Task: estimate the DFT (r2SCAN) result for MgSi2O5 (Cmme, #67).
Answer: volume 14.6 Å³ per atom

Task: estimate the DFT (r2SCAN) result for the (10-1) surface of Sc3C4 (P2/c).
Answer: surface energy 1.71 J/m²

Q: What does DFT (PBEsol) give for InWO4 (C2/m, #12)?
A: The magnetic moment is 0.00 μB per atom.

Task: estimate the DFT (r2SCAN) result for ScZrTa2N4 (P-3m1, #164).
Answer: density 10.46 g/cm³, energy above competing phases 82 meV/atom and states at Fermi level 0.37 per eV per atom

Q: What does DFT (r2SCAN) give for CaAl9Bi2Sb7Te (R3m)?
A: The formation energy is -0.36 eV per atom.

Q: What does r2SCANh give for hexagonal perovskite Ba5Ta4O15?
A: The electronic permittivity is 4.21, the lowest optical vibration at Γ is 67 cm⁻¹ and the highest vibration at Γ, with the longitudinal shift is 882 cm⁻¹.

Task: estimate the DFT (r2SCAN) result for Ca9Sn3O2 (P-3m1, #164).
Answer: lattice thermal conductivity in its best direction at 300 K by the Boltzmann equation in r2SCAN 4.35 W/(m K)

Q: What does r2SCAN, from the elastic constants give for MgGeN2 (I-42d, #122)?
A: The longitudinal sound speed of a polycrystal is 7.95 km/s, the shear sound speed of a polycrystal is 4.44 km/s and the Debye temperature from the elastic constants is 637 K.

Task: estimate the derived from AMSET without the carriers' screening of phonons (r2SCAN's bands fitted to HSE06's, with spin-orbit coupling), and from the phonons' Boltzmann equation (r2SCAN+rVV10) result for KTlIn2TeSe3 (P21, #4) (temperature: 600, bands: hse06, carriers: electrons, doping: 19).
Answer: peak figure of merit with electrons at 600 K for the lattice scaled from 300 K 1.18

Q: What does hybrid DFT (HSE06) give for Ra2ZrO4 (I4/mmm)?
A: The calculated band gap is 4.53 eV.

Task: estimate the r2SCAN+rVV10 result for CsIn2SbAs (R-3m, #166).
Answer: formation energy -0.40 eV per atom

Task: estimate the DFT (r2SCAN) result for Nd2NiRh3Ge4 (P-4m2, #115).
Answer: density 8.84 g/cm³, energy above competing phases 39 meV/atom and states at Fermi level 0.74 per eV per atom

Q: What does r2SCAN, from the Fermi surface give for ScHfTe3 (Imm2, #44)?
A: The mean plasma frequency is 3.26 eV.

Task: estimate the a learned potential, on a structure that the potential relaxed and DFT didn't result for TlAgZn2Te4 (I-42m).
Answer: volume by a learned potential, on a structure that it relaxed and DFT didn't 30.74 Å³ per atom, formation energy by a learned potential, on a structure that it relaxed and DFT didn't -0.342 eV per atom and energy above rivals by a learned potential, on a structure that it relaxed and DFT didn't 32 meV per atom

Q: What does DFT (r2SCAN) give for defect pyrochlore KTaO3?
A: The calculated band gap is 3.87 eV.
Experimentally, it has a band gap of 4.6 eV (powder).

Task: estimate the Boltzmann equation in the hybrid HSE06 result for Na6MgBr8 (Fm-3m, #225) (temperature: 300).
Answer: mean width of the phonons, as a share of their frequency, at 300 K by the Boltzmann equation in HSE06 9.81 %

Q: What does Boltzmann equation in r2SCAN+U give for Li2PbNiO4 (P4122) (temperature: 300)?
A: The mean width of the phonons, as a share of their frequency, in r2SCAN+U at 300 K is 27.6 %.

Q: What does Meep, on r2SCAN with the gap of HSE06 give for Sr2LuTaS6 (P21/c, #14)?
A: The wire-grid extinction ratio at 193 nm is 37.1 dB and the wire-grid transmittance at 193 nm is 25 %.

Q: What does Boltzmann equation in r2SCAN+U give for Na2VO2F (C2/m, #12) (temperature: 300)?
A: The mean width of the phonons, as a share of their frequency, in r2SCAN+U at 300 K is 2.0 % and the share of the lattice thermal conductivity that is tunnelling between modes at 300 K by the Boltzmann equation in r2SCAN+U is 4.43 %.

Task: estimate the DFT (r2SCAN) result for MoGaSi (Fdd2, #43).
Answer: magnetic moment 0.00 μB per atom

Task: estimate the DFT (r2SCAN) result for SnBiAsTe (R3m, #160).
Answer: magnetic moment 0.00 μB per atom

Task: estimate the DFT (r2SCAN) result for CsLaZnTe3 (Cmcm, #63).
Answer: magnetic moment 0.00 μB per atom

Task: estimate the strained cells' stresses (r2SCAN) result for Ba3LaBi3 (R3c, #161) (temperature: 900, bands: hse06, carriers: holes, doping: 19).
Answer: longitudinal modulus, as AMSET was given it 55 GPa

Q: What does DFT (r2SCAN) give for Mg4NiPt (I422, #97)?
A: The density is 5.46 g/cm³, the energy above competing phases is 22 meV/atom, the cohesive energy is 3.30 eV/atom and the states at Fermi level is 0.26 per eV per atom.

Q: What does r2SCAN+U give for Li2TiO3 (Immm)?
A: The magnetic moment is 0.00 μB per atom.

Q: What does r2SCAN+D4 give for TiTe (P4/nmm, #129)?
A: The shear modulus is 34 GPa and the Young's modulus is 81 GPa.

Q: What does DFT (r2SCAN) give for La4NiOs6Pt (R-3m)?
A: The magnetic moment is 0.00 μB per atom.

Q: What does HSEsol give for Zn2I5Cl (C2, #5)?
A: The calculated least direct gap is 3.06 eV, the calculated band gap with spin-orbit coupling is 2.75 eV, the density is 4.25 g/cm³ and the energy above competing phases is 9 meV/atom.

Task: estimate the r2SCAN+rVV10 result for CdBe4Te5(100) (I-4m2, #119).
Answer: surface energy 0.49 J/m²

Task: estimate the r2SCAN+rVV10 result for Er11Ga2Si10 (Immm, #71).
Answer: formation energy -0.89 eV per atom

Task: estimate the DFT (PBEsol) result for Rb3KBa4Ti4Nb4O24 (R3m, #160).
Answer: largest transverse coefficient e31,f of a clamped film 16.79 C/m² and largest harvesting figure e31,f²/ε 143.6 GPa

Task: estimate the hybrid DFT (HSE06) result for 27R-SiC.
Answer: calculated least direct gap 4.20 eV
In the lab, SiC (3C, F-43m) shows a smallest direct gap of 6.0 eV (298 K).